Calculated properties

With PBEsol, we obtain for Nb3FeCu (Fmmm) a density of states within about 0.2 eV of the Fermi level of 1.202 states/eV per atom.
With r2SCAN, we obtain for Bi2Te3-type indium(III) telluride (R-3m) (under 2 GPa) a density of states within about 0.2 eV of the Fermi level of 0.213 states/eV per atom.
Calculations on tetragonal Rh2MnTi (P4/mmm) (keeping the ScMnRh2 lattice) with SCAN yield a density of states within about 0.2 eV of the Fermi level of 0.231 states/eV per atom, a mean Fermi velocity of 3.895 10⁵ m/s, a spin polarisation near the Fermi level of -3.08 % and a largest spin moment on one atom of 3.930 μB.
Calculations on Ti3Co2Au3 (P-62m) (at 2 GPa) with r2SCAN yield a density of states within about 0.2 eV of the Fermi level of 0.689 states/eV per atom.
Calculations on Hf2Ti2IrCu (P4/mmm) (-3.6% biaxial strain in the (001) plane) with vdW-DF-C09 yield a density of states within about 0.2 eV of the Fermi level of 0.558 states/eV per atom.
Calculations on orthorhombic Sn3Ti3Ta2Zr (Amm2) with optB88-vdW yield a density of states within about 0.2 eV of the Fermi level of 0.708 states/eV per atom.
Calculations on rhombohedral Pd3Rh2 (R-3m) with WC yield a density of states within about 0.2 eV of the Fermi level of 1.710 states/eV per atom.
Calculations on Ni3In2 (Fddd) with r2SCAN yield a density of states within about 0.2 eV of the Fermi level of 0.628 states/eV per atom.